First-principles data

compound  space group  case  functional  remark  result
Ti2AlN  P6_3/mmc, hexagonal  O bound to the Al vacancy, nearest neighbors of O: 3 Ti  DFT-r2SCAN  -  QTAIM atomic charge q(O) -1.24 e; Bader atomic volume of oxygen 12.3 Å³
I-terminated Si(100)-(2×1) (one I per dimer atom)  -  etch step (*Si)2(*SiI)SiI + NH3(g) → (*Si)2(*SiI)Si(NH2) + HI(g) (NH3 replacing I), cell area 1.18 nm²  transition-state theory on rev-vdW-DF2//r2SCAN+rVV10  r2SCAN+rVV10 missed its lab check on barriers; a higher saddle may lie on the way; includes the strain of a crowded layer  log10 of the reaction rate per free site in s⁻¹ from the gas phase at 1 Torr and 25 °C -8.2; log10 of the reaction rate per free site in s⁻¹ from the gas phase at 1 Torr and 250 °C -4.0; log10 of the reaction rate per free site in s⁻¹ from the gas phase at 1 Torr and 600 °C -1.6; log₁₀ of the surface reaction rate constant k (s⁻¹) from the adsorbed state at 25 °C -2.3; log₁₀ of the surface reaction rate constant k (s⁻¹) from the adsorbed state at 250 °C 2.5